First-principles data

compound & space group & method & E_f [eV atom⁻¹] \\
\hline
Sr2Pd3ZnAl4 & P-4m2 & r2SCAN meta-GGA & -0.64 \\
Ac2MgSnS6 & P2_1/c & r2SCAN meta-GGA & -1.76 \\
Ba2Au2Al6Si3 & I4mm & r2SCAN meta-GGA & -0.44 \\
Hf2Pd & I4/mmm & r2SCAN meta-GGA & -0.52 \\
RbCo2As2 & I4/mmm & r2SCAN meta-GGA & -0.36 \\
ScMg2Zn3 & P-3m1 & r2SCAN meta-GGA & -0.24 \\
Li2YPaSe4 & P2/m & r2SCAN meta-GGA & -1.71 \\
TiCoPdSn & I-4m2 & r2SCAN meta-GGA & -0.41 \\
BeIn2S4 & I-42m & r2SCAN meta-GGA & -0.88 \\
Ca2HfSnN4 & P2/m & r2SCAN meta-GGA & -1.17 \\
Ba2HfTe2S2 & I4/mmm & r²SCAN+rVV10 & -2.04 \\
Cs5BiF2 & Cmcm & r²SCAN+rVV10 & -1.67 \\
K3RuCl6 & P21/c & r²SCAN+rVV10 & -1.71 \\
Mn2Si & I4/mmm & r2SCAN meta-GGA & -0.20 \\
Y2ZnSe & Cmcm & r2SCAN meta-GGA & -1.23 \\
BaGaN & Cm & r2SCAN meta-GGA & -0.56 \\
Ag2H2P2O7 & Fddd & r2SCAN meta-GGA & -1.57 \\
AgReCl4 & P-1 & r²SCAN+rVV10 & -0.80 \\
ordered Hf0.5Ti0.5Fe & Cmcm & r2SCAN meta-GGA & -0.14 \\
ordered Hf0.5Zr0.5CoSb & Pm & r2SCAN meta-GGA & -0.73 \\
ordered Mg0.5Zn0.5Se & P3m1 & r2SCAN meta-GGA & -1.07 \\
FeIrSi & Pnma & r2SCAN meta-GGA & -0.41 \\
CaNpZrO6 & P-31c & r²SCAN+U & -3.32 \\
Sc3InO2 & Pmmn & r2SCAN meta-GGA & -2.30 \\